At the r2SCAN level, the (310) surface of Mg2GeO4 [Fd-3m] shows a γ_surf of 2.00 J/m². At the r2SCAN+rVV10 level, Cs2Ni33Ge15 [P-3m1] shows a V/N of 14.7 Å3/atom.